DFT results

amorphous SiO2 surface with an OH density of 4.1 nm⁻², reaction O-SiH2I* + H2O → O-SiH2(OH)* + HI (co-reactant's ligand exchange; following O-H* + SiH2I2 → O-SiH2I* + HI; the grafted Si is bonded to one O of the surface), A = 1.45 nm² per surface cell | RPBE//r2SCAN+rVV10 (remark: not checked against measurements; one patch of a glass that a learned potential made) | E_ads before reaction (negative = bound) -0.23 eV | energy of reaction between isolated reactants and isolated products -0.34 eV | energy of reaction from isolated reactants to adsorbed products, before any product desorbs -0.33 eV | E_des of the gaseous product -0.01 eV
clean ruthenium (0001) surface, tetrakis(dimethylamido)hafnium adsorbed on a full inhibitor layer of pivalic acid (bound by tBuCOOH → C5H9O2* + ½ H2; 3.8 per nm²), less one molecule per cell,, cell footprint 1.57 nm², gas pressure set to 10 Pa | transition-state theory on r2SCAN+rVV10 (remark: not checked against measurements; with estimated vibrations) | log10 θ_mol,eq (fractional, non-reactive) at 250 °C -4.7